Simulation summary

one adsorbed Cl atom on an Rh(110) substrate by RPBE (remark: the same calculation in r2SCAN+rVV10 missed its lab check on barriers) => lowest hopping diffusion barrier 0.319 eV
single Co adatom on 3% biaxially tensile-strained Pt(111) by RPBE (remark: not checked against measurements) => lowest hopping diffusion barrier 0.269 eV